1. Fe2Pd5 [C2/c], (51-1) surface: r²SCAN surface energy σ 1.7 J m-2
2. Li3PrS3 [R-3], (11-23) surface: r²SCAN surface energy σ 0.5 J m-2
3. MgHgTe2 [I-42d], (102) surface: r2SCAN+rVV10 surface energy σ 0.4 J m-2
4. InSe2 [P21/c], (100) surface: r2SCAN+rVV10 surface energy σ 0.1 J m-2
5. LuZn3GaO6 [R3m], (01-12) surface: r²SCAN surface energy σ 1.4 J m-2
6. NiZnSb [F-43m], (100) surface, no spin: r²SCAN surface energy σ 1.2 J m-2
7. InGa2AlO6 [Cm], (20-1) surface: r²SCAN surface energy σ 1.0 J m-2
8. rocksaline MgMoN2, (10-13) surface: r²SCAN surface energy σ 2.8 J m-2